DFT (r2SCAN) run on F6 Na1 Rb2 Sn1 [Fm-3m] finished: total magnetic moment per atom = 0.00 μB/atom
DFT (r2SCAN) run on Rb5OCl3 [P4/mmm] finished: total magnetic moment per atom = 0.00 μB/atom
DFT (PBE) run on K1 Pt4 Sn2 [I4/mcm] finished: total magnetic moment per atom = 0.00 μB/atom
DFT (r2SCAN) run on As2 Cu2 Y1 [I4/mmm] finished: total magnetic moment per atom = 0.00 μB/atom
PBE+U run on Fe3O4 [Pmma] finished: total magnetic moment per atom = 0.00 μB/atom [experiment: Fe3O4 (inverse spinel, Fd-3m): saturation moment per atom = 0.57 μB (0 K, rounded value)]
DFT (r2SCAN) run on Al3 Co1 Gd1 [Pm-3m] finished: total magnetic moment per atom = 1.59 μB/atom
hybrid DFT (HSE06) run on La1 Pt1 Sb1 [P6_3mc] finished: total magnetic moment per atom = 0.00 μB/atom
DFT (PBE) run on Ag2CuMnO4 [P2/m] finished: total magnetic moment per atom = 0.00 μB/atom